{"formula": "SSnTe", "sg": "F-43m, No. 216", "xc": "DFT-PBEsol", "lowest optical phonon frequency at Γ (imaginary shown as negative) [1/cm]": 34.85}
{"formula": "La2Pt4ZnAg3", "sg": "C222", "case": "+2% biaxial strain in the (100) plane, other dimensions held", "xc": "DFT (r2SCAN)", "lowest optical phonon frequency at Γ (imaginary shown as negative) [1/cm]": 41.55}
{"formula": "SnZr3", "sg": "P63/mmc, No. 194", "xc": "SevenNet-l3i5 (machine-learned potential)", "lowest optical phonon frequency at Γ (imaginary shown as negative) [1/cm]": 54.91}
{"formula": "Sb2GaN2As", "sg": "P3m1", "xc": "DFT-PBEsol", "lowest optical phonon frequency at Γ (imaginary shown as negative) [1/cm]": 68.09}
{"formula": "Mg6O7Zn", "sg": "R-3m, No. 166", "case": "pressure: 4 GPa", "xc": "DFT-PBEsol", "lowest optical phonon frequency at Γ (imaginary shown as negative) [1/cm]": 95.90, "average lattice thermal conductivity at room temperature [W/(m K)]": 19.45, "κL perpendicular to c at room temperature [W/(m K)]": 23.37, "lattice thermal conductivity parallel to c (300 K) [W/(m K)]": 11.61, "Tr(κL)/3 at room temperature with zero isotopic mass variance [W/(m K)]": 20.87}
{"formula": "C3GaNSn3", "sg": "Pm, No. 6", "xc": "DFT (r2SCAN)", "lowest optical phonon frequency at Γ (imaginary shown as negative) [1/cm]": 100.1}
{"formula": "CHf2N2Zr", "sg": "P3m1, No. 156", "case": "+3% axial strain in the [11-20] direction", "xc": "SevenNet-l3i5 (machine-learned potential)", "lowest optical phonon frequency at Γ (imaginary shown as negative) [1/cm]": 80.19}
{"formula": "As5BGa2In2", "sg": "I-4m2, No. 119", "xc": "DFT (r2SCAN)", "lowest optical phonon frequency at Γ (imaginary shown as negative) [1/cm]": 46.20}
{"formula": "AuIrMnPt", "sg": "Pmmm, No. 47", "case": "using the TiIrPtAu cell parameters", "xc": "DFT (r2SCAN)", "lowest optical phonon frequency at Γ (imaginary shown as negative) [1/cm]": 82.19}
{"formula": "In2SbSe", "sg": "P4/mmm", "xc": "DFT-PBEsol", "lowest optical phonon frequency at Γ (imaginary shown as negative) [1/cm]": 14.65}
{"formula": "HfBC", "sg": "P63/mmc", "xc": "PET-OMat-S (machine-learned potential)", "lowest optical phonon frequency at Γ (imaginary shown as negative) [1/cm]": 83.15}
{"formula": "ordered PbSnSe0.5Te1.5", "sg": "R3m, No. 160", "case": "-1% equibiaxial strain in (0001)", "xc": "DFT (r2SCAN)", "lowest optical phonon frequency at Γ (imaginary shown as negative) [1/cm]": 27.44}
{"formula": "Sc3Sn", "sg": "P63/mmc, No. 194", "xc": "DFT-PBEsol", "lowest optical phonon frequency at Γ (imaginary shown as negative) [1/cm]": 104.1}
{"formula": "L21 Fe2GaTa", "xc": "DFT (r2SCAN)", "lowest optical phonon frequency at Γ (imaginary shown as negative) [1/cm]": 198.8}
{"formula": "Cu2ZnTiS2Se2", "sg": "Fmm2", "xc": "DFT (r2SCAN)", "lowest optical phonon frequency at Γ (imaginary shown as negative) [1/cm]": 67.38}
{"formula": "monoclinic wolframite-type copper tungstate", "sg": "P2/c, No. 13", "case": "+2% equibiaxial strain in (010)", "xc": "PET-OMat-S (machine-learned potential)", "remark": "not the ground state", "lowest optical phonon frequency at Γ (imaginary shown as negative) [1/cm]": 77.35}
{"formula": "Al2P4SnZn", "sg": "I-42m, No. 121", "xc": "DFT (r2SCAN)", "lowest optical phonon frequency at Γ (imaginary shown as negative) [1/cm]": 107.1}
{"formula": "Cl2FOP", "sg": "P21/c, No. 14", "case": "pressure: 6 GPa", "xc": "HSE06+D3(BJ)", "lowest optical phonon frequency at Γ (imaginary shown as negative) [1/cm]": 59.77}
{"formula": "AlCaCo3Zn", "sg": "P2/m, No. 10", "xc": "DFT (r2SCAN)", "lowest optical phonon frequency at Γ (imaginary shown as negative) [1/cm]": 134.9}
{"formula": "ordered Hg0.25Cd0.75S0.25Te0.75", "sg": "Amm2, No. 38", "xc": "Stillinger-Weber (force field)", "lowest optical phonon frequency at Γ (imaginary shown as negative) [1/cm]": 52.45}
{"formula": "Nb2PtTi", "sg": "Ama2, No. 40", "xc": "PET-OMAD-S (machine-learned potential)", "lowest optical phonon frequency at Γ (imaginary shown as negative) [1/cm]": 100.3}
{"formula": "ordered Zr0.5Ti0.5PtSi", "sg": "P-4m2, No. 115", "case": "-4.5% biaxial strain parallel to (001), zero out-of-plane strain", "xc": "PET-OMAD-S (machine-learned potential)", "lowest optical phonon frequency at Γ (imaginary shown as negative) [1/cm]": 107.9}
{"formula": "ordered Cd0.5Zn0.5Sn0.5Ge0.5O2", "sg": "Pm, No. 6", "case": "+3% shear, axes [010] and [001]", "xc": "DFT-PBEsol", "lowest optical phonon frequency at Γ (imaginary shown as negative) [1/cm]": 62.20}
{"formula": "AlCu4Sc", "sg": "F-43m, No. 216", "xc": "WC", "lowest optical phonon frequency at Γ (imaginary shown as negative) [1/cm]": 101.3}